Simulation summary

Te3SeO8 (space group Pm) by SCAN+rVV10 (remark: doubtful: the cell and its end members may not have kept one structure) -> ΔE_mix vs. Pmc21 SeO2 and Pmc21 TeO2 1.594 meV atom⁻¹